We ran r²SCAN+U on V2O3F (Amm2) and found that its average Bader volume per V atom is 7.5 Å^3, its average Bader volume per O atom is 12.2 Å^3 and its average Bader volume per F atom is 11.7 Å^3.

We ran r²SCAN on YAuZn3 (P21/m) and found that its average Bader volume per Y atom is 15.4 Å^3, its average Bader volume per Au atom is 24.8 Å^3 and its average Bader volume per Zn atom is 16.4 Å^3.